Within rev-vdW-DF2, the band of the bend of SiH bonded to three Si (4 modes per cell) at the reacting site after the step SiH2Cl2(g) → SiH2Cl* + Cl* (at two bonded surface atoms (bare Ge and bare Ge)) on otherwise H-covered Si(110) (1.3 nm² cell) (remark: the product may have lower forms) is found to have an intensity-weighted mean harmonic frequency of 601 cm-1.